crystal; symmetry; system; method; result; observed
NaCuZrS3; Cmcm; -; r2SCAN+rVV10; heat of formation -1.42 eV atom⁻¹; -
Sr2GaSn; C2/m; -; r2SCAN meta-GGA; volume 33.1 Å3/atom; -
Zn8BN; P3m1; -; DFT (PBEsol); volume 13.7 Å3/atom; -
CsTeSe3; P21/c; -; r2SCAN+rVV10; magnetic moment 0.00 μB per atom; -
Mg3Pd3GeSb2; P3m1, no. 156; species: O2; r2SCAN meta-GGA; "exothermicity of the O2 uptake reaction 10.77 eV per molecule; relative mass taken up as O2 in the first step 1.0 %"; -
ScPtAs; F-43m; -; r2SCAN meta-GGA; heat of formation -1.25 eV atom⁻¹; -
Cs2PoI6; Fm-3m, no. 225; -; r2SCAN+rVV10; computed lowest direct bandgap 2.03 eV; -
Cu2BeF6; P21/c, no. 14; -; r2SCAN+rVV10; magnetic moment 0.00 μB per atom; -
calcite lutetium orthoborate; -; -; r2SCAN meta-GGA; heat of formation -3.32 eV atom⁻¹; -
TlPbSF; R3m, no. 160; -; r2SCAN with spin-orbit coupling; "r2SCAN-calculated Rashba SOC parameter α of the VB edge 0.21 eV Å; valley splitting Δ_v of the valence band edge at the r²SCAN level 0.000 meV"; -
LiSb2Te; P4/mmm, no. 123; -; r2SCAN+rVV10, from the optical spectrum; intraband plasma frequency 9.58 eV; -
CaInTe2; I41/amd; -; r2SCAN+rVV10; "width of the transparency window above the lowest plasmon 0.01 eV; photon-energy span of the hyperbolic band 0.69 eV; chroma C* 17; CIELAB lightness 68; a* value -11; CIELAB b* 13"; -
Ra2CuCd; R3m, no. 160; -; DFT (PBEsol); "logarithmically averaged phonon energy ħω_log 5.8 meV; twice the first moment of the Eliashberg function α²F(ω) 19 meV²"; -
Lu3H4Br2; P-3m1, no. 164; -; r2SCAN+rVV10; "lowest of the three principal plasma energies 0.44 eV; solar-weighted absorptance of a planar surface 66 %; plasmonic quality factor −ε_1/ε_2 at 633 nm 0.00; reflectance at 633 nm 37 %; luminous transmittance T_lum at a film thickness of 10 nm 41 %"; -
Hg2AuSbF6; R-3, no. 148; -; r2SCAN meta-GGA; computed band-gap energy 0.00 eV; -
Hg(SCN)2; C2/m; -; r2SCAN+rVV10; "crystal density 3.93 g/cm³; E_hull (compound itself excluded from the hull) 367 meV per atom; atomisation energy per atom 4.27 eV atom⁻¹"; density = 3.71 g/cm³ (monoclinic, 298 K)